Calculated properties

compound, space group, theory, minimum U–S interatomic distance [Å], minimum Cs–S interatomic distance [Å]
CsUS3, "Pm-3m, No. 221", r²SCAN+rVV10, 2.61, 3.69